- Ga7Te10 (#155), Mn-for-Ga substitution (Mn_Ga) (site 1 of 3), 1/14 substitution: HSE06+SOC (remark: doubtful: the moment doesn't fit the electron count, so bands are partly filled on this k-mesh) theoretical widest gap near the Fermi level 1.086 eV, net spin moment of the cell 5.675 μB, largest spin moment on one atom 4.464 μB, largest orbital moment on one atom, in size 0.014 μB
- Mg14YMn (#187): PBEsol density of states within about 0.4 eV of the Fermi level 0.579 states/eV per atom, spin polarisation near the Fermi level -15.27 %, largest spin moment on one atom 3.999 μB
- Hf5Si3 (P63/mcm): r²SCAN lattice constant a 7.861 Å, lattice constant c 5.481 Å [measured: a = 7.89, c = 5.558 Å (Mn5Si3 type)]
- HgHI (P1), sheet, 1 layer: r2SCAN+D3(BJ) mean electron mass 0.33 electron masses
- Ba2Fe2OSe2F2 (I4/mmm), neutral Fe interstitial, 36-atom cell: optPBE-vdW density of states within about 0.4 eV of the Fermi level 0.408 states/eV per atom, spin polarisation near the Fermi level -60.38 %, net spin moment of the cell 33.95 μB, largest spin moment on one atom 3.348 μB
- Sr4Pd4Au4As4Bi3Sb (#107): SevenNet-0 (machine-learned potential) highest zone-centre vibration of the computed cell 183.7 cm⁻¹, energy of mixing from SrPdAuAsSb and SrPdAuAsBi in the P4/nmm structure -8.214 meV/atom
- Fe7Ni3, (100) film, about 13 Å thick ({110} on the underlying cubic axes), with Co for the outermost Fe: BLYP net moment 1.88 μB per atom
- BeZn3SeTe3 (#8), (010) facet, film thickness 6.2 Å: vdW-DF3-opt1 (remark: doubtful: it includes the strain energy of another functional's geometry) surface energy 0.41 J/m²